Task: estimate the PET-OMat-S (machine-learned potential) result for a neutral Se_Te center (site 7 of 7) in SeTe₇V₃W [R3m, no. 160] (36-site supercell, all Δμ = 0 relative to the elemental phases) (remark: doubtful: it includes the strain energy of another functional's geometry).
Answer: formation energy -0.57 eV